Simulation summary

[mBEEF] LaNiIn in No. 157, cadmium incorporated on the indium sublattice (Cd_In), 1 out of 9: D(E) averaged from about 0.4 eV below to about 0.4 eV above E_F = 0.692 states/eV per atom
[r²SCAN+rVV10] TaRu3IrCo3 in No. 115, neutral cobalt monovacancy (V_Co) (next to 4 Co, 4 Ir and 4 Ru), relative to the pure elements, supercell of 32 atoms: ΔE_f = 1.76 eV
[r²SCAN+rVV10] Zr5Ru4Ni in P4/mmm (remark: doubtful: it includes the strain energy of another functional's geometry): heat of formation = -0.63 eV/atom
[DFT-HSE06] Ag2SbF8 in No. 12 (remark: doubtful: it includes the strain energy of another functional's geometry): heat of formation = -1.79 eV/atom